Calculated properties

Calculations on KRbAg2O4 (space group Amm2) with r²SCAN yield a theoretical energy band gap of 1.3 eV.
With r²SCAN, we obtain for AgAlO2 (space group Pna21) (-3.6% biaxial strain in the (001) plane) a largest O–ligand distance in the first coordination shell of 1.754 Å and a strain perpendicular to the (001) plane of 3.382 %.
Calculations on TiSn3SSe7 (space group P3m1) with vdW-DF2 yield a ΔHf of -0.5 eV per atom.
With PBEsol, we obtain for AlB3N3P (space group Cm) a volume of 10 Å³ per atom.